NbMo (space group Cmmm), (1 1 2) facet | r2SCAN meta-GGA | surface energy 2.9 J/m²
Zr2Mn3Ni (space group R-3m), (10-17) facet | r2SCAN meta-GGA | surface energy 2.2 J/m²
Sc2BiTe (space group P63/mmc), (10-11) facet | r2SCAN meta-GGA | surface energy 0.7 J/m²
PrScGe (space group I4/mmm), (0 0 1) facet | r2SCAN meta-GGA | surface energy 0.7 J/m²
SrAu4Cd2 (space group I4/mmm), (1 0 1) facet | r2SCAN meta-GGA | surface energy 0.8 J/m²
Ti3SiC (space group Cmcm), (0 1 0) facet | r2SCAN meta-GGA | surface energy 2.3 J/m²
K2TeBr2Cl4 (space group P21/c), (0 1 1) facet | r2SCAN+rVV10 | surface energy 0.2 J/m²
TlBi4Cu3W8O32 (space group P-1), (10-1) surface | r2SCAN meta-GGA | surface energy 0.4 J/m²
Y2Ir5B4 (space group Fmmm), (0 1 0) facet | DFT (PBEsol) | surface energy 2.1 J/m²
AgPd5S8 (space group F-43m), (1 1 1) facet | r2SCAN meta-GGA | surface energy 0.6 J/m²
Mn4Si7 (space group P-4c2), (110) surface | r2SCAN meta-GGA (remark: may be polar) | surface energy 1.8 J/m²
orthorhombic FeS2, (0 1 0) facet, ISPIN = 1 | r2SCAN meta-GGA | surface energy 1.4 J/m²
Pr5Eu (space group Cmmm), (1 0 0) facet | r2SCAN meta-GGA | surface energy 0.8 J/m²
Y2BiO (space group P4/nmm), (0 0 1) facet | r2SCAN+rVV10 | surface energy 0.8 J/m²
Cd4Te6O13Cl6 (space group P-1), (0 1 1) facet | r2SCAN+rVV10 | surface energy 0.5 J/m²
Li2MgAl5 (space group I4/mmm), (1 0 1) facet | r2SCAN meta-GGA | surface energy 0.7 J/m²
Ag2PbHgSe2S2 (space group C2), (3 1 0) facet | r2SCAN+rVV10 (remark: perhaps lowered by a distortion) | surface energy 0.4 J/m²
Ga2AsSe (space group P4/mmm), (1 1 0) facet | r2SCAN meta-GGA | surface energy 0.3 J/m²
ScWN3 (space group R3c), (11-20) facet | r2SCAN meta-GGA | surface energy 1.6 J/m²
ε-InSe, (11-24) facet | r2SCAN+rVV10 | surface energy 0.7 J/m²
Cu2ZnGeTe3S (space group Cm), (1 0 0) facet | r2SCAN meta-GGA | surface energy 0.4 J/m²
Ni3O2(BO3) (space group Pbam), (1 1 1) facet | r2SCAN meta-GGA | surface energy 1.3 J/m²
Y3ReC3 (space group Cmcm), (0 0 1) facet | r2SCAN+rVV10 | surface energy 1.4 J/m²
SrSc2Pt3 (space group Pnma), (3 0 1) facet | r2SCAN meta-GGA | surface energy 1.1 J/m²